{"formula": "low-density a-InGaZnO4 (ρ = 5.24 g/cm³)", "case": "O atom (neighbours Zn at 1.90 Å (which has 4 O), In at 2.08 Å (4 O), Zn at 2.16 Å (4 O), In at 2.23 Å (5 O); 3.98 Å from the defect) at an O vacancy (charge +2; the missing O was bonded to 3 In and 1 Zn; nearest metals In at 2.4 Å, In at 2.6 Å, Zn at 2.8 Å, In at 3.2 Å and Zn at 3.3 Å)", "xc": "DFT (r2SCAN)", "remark": "such values missed their lab check; a learned potential made the glass; includes a lasting rearrangement of the glass", "¹⁷O C_Q [MHz]": 3.47, "quadrupolar asymmetry parameter ηQ": 0.57}